Computed values

transition-state theory on optB88-vdW//r2SCAN+rVV10 run on TiN(100) (clean surface), reaction Ru(tmm)(CO)3 → Ru(tmm)(CO)2* + CO* (Ru(tmm)(CO)3 = tricarbonyl(trimethylenemethane)ruthenium) at a full inhibitor layer of 1-octanethiol (bound by OctSH → C8H17S* + ½ H2; 5.6 per nm²), 1.78 nm² cell, gas at 10 Pa (remark: not checked against measurements; from a constrained structure, not a true saddle; with estimated vibrations) finished: Arrhenius activation energy of the surface reaction starting from the adsorbed state at 250 °C = 6.74 eV, log10 k_fwd (k_fwd in s⁻¹, adsorbed reactant) at 250 °C = -53.6, log10 of the reaction probability at 250 °C = -68.2
transition-state theory on HSE06-D3(BJ)//r2SCAN+rVV10 run on α-cristobalite SiO2(101) with a surface NH2 density of 4.9 nm⁻², reaction Ru(tmm)(CO)3 → Ru(tmm)(CO)2* + CO (Ru(tmm)(CO)3 = tricarbonyl(trimethylenemethane)ruthenium), 1.63 nm² cell, gas at 10 Pa (remark: r2SCAN+rVV10 missed its lab check on sticking probabilities; a lower path may exist; the slab has a lower form; the surface is metastable, as it has a lower form) finished: Arrhenius activation energy of the surface reaction starting from the adsorbed state at 250 °C = 1.62 eV, log10 k_fwd (k_fwd in s⁻¹, adsorbed reactant) at 250 °C = -2.5, log10 of the back-reaction rate constant in s⁻¹ at 250 °C = 4.9, log10 of the reaction probability at 250 °C = -14.7
transition-state theory on HSE06-D3(BJ)//r2SCAN+rVV10 run on amorphous HfO2 slab terminated by 6.7 F per nm², reaction MoO2Cl2 → MoO2Cl* + Cl* (with one of the surface's O pulled off it and onto the Mo in the product's settled form), 1.19 nm² cell, gas at 10 Pa (remark: r2SCAN+rVV10 missed its lab check on sticking probabilities; includes a rearrangement of the surface; one patch of a glass that a learned potential made; the slab has a lower form) finished: Arrhenius activation energy of the surface reaction starting from the adsorbed state at 250 °C = 0.70 eV, log10 k_fwd (k_fwd in s⁻¹, adsorbed reactant) at 250 °C = 6.1, log₁₀ of the forward reaction rate per surface site (s⁻¹) at 250 °C, back reaction ignored = 4.2
transition-state theory on rev-vdW-DF2//r2SCAN+rVV10 run on clean Cu(111), reaction Ru(C6H6)(chd) → C12H13Ru* + H* (by C-H scission; Ru(C6H6)(chd) = (benzene)(1,3-cyclohexadiene)ruthenium) at a full inhibitor layer of butanethiol (bound by BuSH → C4H9S* + ½ H2; 6.1 per nm²), less one molecule per cell,, 1.48 nm² cell, gas at 10 Pa (remark: not checked against measurements; with estimated vibrations) finished: Arrhenius activation energy of the surface reaction starting from the adsorbed state at 250 °C = 2.81 eV, log10 k_fwd (k_fwd in s⁻¹, adsorbed reactant) at 250 °C = -13.5, log10 of the back-reaction rate constant in s⁻¹ at 250 °C = 9.8, log10 of the reaction probability at 250 °C = -27.7
transition-state theory on rev-vdW-DF2//r2SCAN+rVV10 run on clean W(110), reaction HfI4 → HfI4* (between the inhibitors) at a full inhibitor layer of (dimethylamino)trimethylsilane (bound by SiMe3(NMe2) → SiC5H14N* + ½ H2; 2.0 per nm²), 1.48 nm² cell, gas at 10 Pa (remark: not checked against measurements; from a constrained structure, not a true saddle; the inhibitors move aside, over an unknown barrier; the top may be a constrained point on the way into the layer; with estimated vibrations) finished: Arrhenius activation energy of the surface reaction starting from the adsorbed state at 250 °C = 0.16 eV, log10 k_fwd (k_fwd in s⁻¹, adsorbed reactant) at 250 °C = 10.9